1. the gas-phase dissociation ZrF3Cl → ZrF2Cl + F: PBE0-D3(BJ)//ωB97X-D3(BJ) (remark: not checked against measurements) bond dissociation energy at 0 K 6.50 eV
2. gas-phase bond fission of CF2I2 yielding CF2I + I: PBE0-D3(BJ)//ωB97X-D3(BJ) (remark: not checked against measurements) bond dissociation energy at 0 K 1.94 eV
3. the gas-phase dissociation CHClBr2 → CHClBr + Br: PBE0-D3(BJ)//ωB97X-D3(BJ) (remark: not checked against measurements) bond dissociation energy at 0 K 2.45 eV
4. gas-phase bond fission of MoO2(OH) yielding MoO(OH) + O: r2SCAN-D4//ωB97X-D3(BJ) (remark: not checked against measurements) bond dissociation energy at 0 K 6.53 eV
5. gas-phase dissociation RuCpCl → RuCl + Cp: PBE0-D3(BJ)//ωB97X-D3(BJ) (remark: not checked against measurements) bond dissociation energy at 0 K 4.28 eV
6. gas-phase dissociation AlMe2I → AlMe2 + I: B2GP-PLYP-D3(BJ)//ωB97X-D3(BJ) (remark: not checked against measurements) bond dissociation energy at 0 K 3.76 eV
7. the gas-phase dissociation GaMe2F → GaMeF + CH3: PBE0-D3(BJ)//ωB97X-D3(BJ) (remark: not checked against measurements) bond dissociation energy at 0 K 3.11 eV
8. the gas-phase dissociation TaCl(OEt) → TaCl + OEt: ωB97M-V//ωB97X-D3(BJ) (remark: not checked against measurements; a ground state's spin is unsure; spin-contaminated; a structure keeps a stray imaginary mode) bond dissociation energy at 0 K 5.35 eV